Computed values

| compound | symmetry | case | functional | remark | result |
|---|---|---|---|---|---|
| one F atom on free-standing monolayer h-BN with a four-atom hole (one N and its three neighbours) whose 6 rim atoms are replaced by O | - | - | transition-state theory on rev-vdW-DF2 on r2SCAN+rVV10 geometries | not checked against measurements; rough, by a factor of ten or more; no tunnelling | lg(k_cross/s⁻¹) for the barrier through the sheet (from the landing site, 25 °C) -19.8; lg(k_cross/s⁻¹) for the barrier through the sheet (from the landing site, 400 °C) -1.2 |
| a-Ga-Zn-O (cation ratio Ga:Zn = 1:1) | - | metal with a share of the trapped electrons at an O vacancy holding one H (charge -1; with two electrons trapped on metals) | r2SCAN ΔSCF | not checked against measurements; a learned potential made the glass; most sites are probably less stable than at charge +1 | intersite spread in the chemical shift of the Ga 2p photoelectron binding energy (1σ, restricted to the 8 sites where that atom is Ga) 0.28 eV; intersite spread in the chemical shift of the Zn 2p photoelectron binding energy (1σ, restricted to the 4 sites where that atom is Zn) 0.38 eV |
| surface reaction W(CO)6_ads → W(CO)5_ads + CO_ads over W(110) | - | - | r2SCAN+rVV10//rev-vdW-DF2 | the same calculation in rev-vdW-DF2 missed its lab check; the path may rise further; only an estimate, as no saddle converged | transition-state energy relative to the adsorbed reactant 0.30 eV; apparent activation energy relative to the gas-phase reactant -0.25 eV |
| gaseous BeO⁻ | - | doublet, anion of: beryllium monoxide | ωB97X-D3(BJ) | - | q_Hirshfeld(Be) -0.25 e; q_Hirshfeld(O) -0.75 e; integrated spin density on the Be atom (Hirshfeld partitioning) 1.00; integrated spin density on the O atom (Hirshfeld partitioning) 0.00 |
| interstitial H in amorphous InGaZnO4 of low density (4.75 g/cm³) | - | mean over 3 sites with 3 In around the hydroxyl's O | HSE06 | a learned potential made the glass; not checked against measurements | minimum single-hop proton migration barrier to another O, q = +1 0.65 eV |
| free-standing (011) slab of monoclinic (P21/c) Hf0.5Zr0.5O2 with 16 cation layers | - | clean surfaces, Hf and Zr occupying alternate lattice planes | r2SCAN+rVV10 | not checked against measurements | layer-resolved ECoN, cation layer 7 from the higher-E_vac surface 6.8; layer-resolved ECoN, cation layer 8 from the higher-E_vac surface 6.7; layer-resolved ECoN, cation layer 9 from the higher-E_vac surface 6.7; layer-resolved ECoN, cation layer 10 from the higher-E_vac surface 6.8; layer-resolved ECoN, cation layer 11 from the higher-E_vac surface 6.7; layer-resolved ECoN, cation layer 12 from the higher-E_vac surface 6.8 |
| the gas-phase reaction BiH2(OiPr) → BiH3 + Me2CO | - | - | r2SCAN-D4//PBE0-D3(BJ) | not checked against measurements | ΔrH(298 K) 42.1 kJ/mol |
| α-Al2O3 | R-3c, No. 167 | Ag_i diffusion, path: the lowest for long-range travel, charge +2 | PBEsol | a rival form or path lies close; the supercell may bias an open shell's anisotropy; not checked against measurements | lowest eigenvalue of the saddle-point elastic dipole tensor relative to the orientation-averaged ground state (positive for lattice expansion) -0.6 eV; intermediate principal value of the saddle-point elastic dipole tensor relative to the orientation-averaged ground state (positive = expansive) 4.1 eV; highest principal value of the activation elastic dipole tensor (saddle point minus orientation-averaged ground state, positive for expansion) 18.1 eV |
| single Mo adatom on Mo(110) with 25% of the surface-layer atoms replaced by Sb | - | - | r2SCAN+rVV10 | the added element's arrangement is assumed | energy change on swapping places with a surface atom -2.638 eV |
| gaseous ZnH(OEt) | - | name: ethoxohydridozinc | CCSD(T)//ωB97X-D3(BJ) | not checked against measurements | vertical ionization potential 9.67 eV; AIE 9.32 eV |
| In2O3 in the amorphous phase | - | O atom (neighbours In at 2.14 Å (which has 5 O), In at 2.14 Å (5 O), In at 2.22 Å (5 O); 2.38 Å from the defect) at an O vacancy (charge +1; the missing O was bonded to 4 In; nearest metals In at 1.9 Å, In at 2.2 Å, In at 2.2 Å, In at 2.7 Å and In at 4.0 Å) | r2SCAN | a learned potential made the glass; it may ionize in a larger cell; this form is never the stable one in HSE06 | spin-up minus spin-down s-electron count in the atomic PAW sphere 0.003 electrons; on-site p spin magnetisation within the PAW radius 0.040 electrons |
| low-cristobalite SiO2(101) surface with 4.9 F per 100 Å² | - | etch step (*O)SiF3 + H2O(g) → *OH + SiF3(OH)(g) (H2O breaking the last Si-O back bond; once the site has reacted with 2 HF), supercell cross-section 1.63 nm² | HSE06-D3(BJ)//r2SCAN+rVV10 | r2SCAN+rVV10 missed its lab check on barriers | activation energy from the adsorbed state 1.36 eV; TS energy relative to isolated reactants 0.86 eV; reverse activation energy relative to the adsorbed products 1.22 eV |
| gas-phase dissociative electron attachment e⁻ + PtMe3 → PtMe2 + CH3⁻ | - | - | B2GP-PLYP-D3(BJ)//ωB97X-D3(BJ) | not checked against measurements | thermochemical reaction threshold ΔE(0 K) 1.25 eV |
| clean Si(100)-p(2×2) buckled-dimer surface after addition of 6.8 Br atoms per nm² | - | recoil ejection of Br from the surface, Br recoil perpendicular to and away from the surface, outermost site, 1 Br–Si surface bond, cell area 1.18 nm², 0 K | r2SCAN | this method missed its lab check on differences between elements' cohesive energies | unrelaxed binding energy of Br (cost of removal as a neutral atom, all atoms fixed) 3.53 eV |
| amorphous indium gallium oxide (1:2 In:Ga) with one O replaced by N | - | at an O site with original Ga–O bond lengths of 1.88, 1.91 and 1.95 Å, EF at the CBM, referenced to ½N2 and ½O2 | r2SCAN | a learned potential made the glass; not checked against measurements, and a related check on crystals missed; a single hole may be bound too weakly; one site in one model | E_form, charge state 0 4.29 eV |
| amorphous In-Ga oxide (In:Ga = 1:5) | - | O atom (neighbours Ga at 1.90 Å (which has 4 O), Ga at 1.93 Å (4 O), Ga at 1.98 Å (4 O); 3.88 Å from the defect) at an O vacancy (charge +2; the missing O was bonded to 3 Ga; nearest metals Ga at 2.0 Å, Ga at 2.1 Å, Ga at 2.5 Å, In at 3.0 Å and Ga at 3.3 Å) | HSE06 on r2SCAN geometries | such values missed their lab check; a learned potential made the glass | NQCC C_Q for ¹⁷O 2.96 MHz; EFG tensor asymmetry 0.63 |